| Crystal | Space group | System | Functional | Result |
|---|---|---|---|---|
| nickel aluminate | No. 141 | zinc atom occupying a nickel lattice site (Zn$_{Ni}$), site fraction 1/4 | PBEsol+DMFT | largest lasting moment of a d shell in the paramagnet 1.935 μB; largest instantaneous moment of a d shell 1.955 μB |
| HfZrCrMn$_3$ | No. 160 | - | PBEsol+DMFT | largest lasting moment of a d shell in the paramagnet 0.716 μB; largest instantaneous moment of a d shell 2.154 μB; mass enhancement of the quasiparticles 1.669 |